gas-phase dissociative electron attachment e⁻ + HfCpH → HfH⁻ + Cp | r²SCAN-D4//ωB97X-D3(BJ) (remark: not checked against measurements; a ground state's spin is unsure; a structure keeps a stray imaginary mode) | thermochemical reaction threshold ΔE(0 K) 4.04 eV
adsorbate layer of SiF on TaSi2(10-12) with Si termination, supercell area of 1.53 nm² | rev-vdW-DF2 (remark: not checked against measurements; the surface itself rearranges; at best metastable in rev-vdW-DF2) | integral formation energy per adsorbate at 12.4 nm⁻² coverage, vs. HF(g), SiH4(g) and H2(g) -1.23 eV
4H-SiC [P63mc], Ba on Si's site, 4H polytype, quasi-cubic (k) Si site, charge -2, no free-carrier scattering, 1e20 defects/cm³, averaged over directions | r²SCAN + T-matrix and Boltzmann transport (remark: this method missed its lab check on dopants that give free carriers) | lattice thermal conductivity κL at 300 K in the mass-only approximation for defect scattering 160 W/m-K
Ge dangling bond (backed by two Ge and one O) with added OH near the interface of SiO2 on Ge(001), Ge side of interface 1, d = 0.6 Å | HISS (remark: one site in one model; the site was built around H, so may be tight; a lower structure may be missing; not checked against measurements) | binding energy of OH at the defect relative to a free OH radical (positive if bound), same charge 0 before and after 4.01 eV | binding energy (positive if bound) relative to a free OH radical (Fermi level at the VBM of Ge) 3.74 eV | binding energy (positive if bound) relative to a free OH radical (Fermi level at mid-gap of Ge) 3.86 eV | binding energy (positive if bound) relative to a free OH radical (Fermi level at the CBM of Ge) 3.39 eV
OH-terminated amorphous SiO2 (4.1 OH nm⁻²), reaction O-H* + SiMe(OMe)3 → O-SiMe(OMe)2* + MeOH (first ligand exchange), cell area 1.45 nm² | HSE06-D3(BJ)//r²SCAN+rVV10 (remark: one patch of a glass that a learned potential made) | post-reaction slab LUMO (vs. vacuum, any volatile product removed) -1.43 eV
Al7GaN8 [Cm, no. 8], interstitial Ta (Ta_i), atomically ordered alloy | DD-RSH-CAM (remark: a lower state may be missing; a further charge may be stable; this method missed its lab check) | most positive thermodynamically stable charge state 5 e | lower limit of the stable charge states -1 e
bixbyite indium sesquioxide [Ia-3, no. 206], substitutional Ni on the In site (Ni_In), charge 0, spin 1/2, on the In site with 6 O at a mean 2.18 Å, about Ci symmetry, nucleus: In with 6 O at 2.12 to 2.24 Å, 3.79 Å from the atom with the most spin, mean of 2 alike | PBEsol on HSE06 geometries | CQ(¹¹⁵In) -130 MHz | spin-up minus spin-down electron count in the atom's Voronoi cell 0.000 electrons
gas-phase dissociative ionization e⁻ + Hf(NEt2)3 → Hf(NEt2)2 + NEt2⁺ (rearranged) + 2 e⁻ | r²SCAN-D4//ωB97X-D3(BJ) (remark: not checked against measurements) | thermochemical reaction threshold ΔE(0 K) 9.38 eV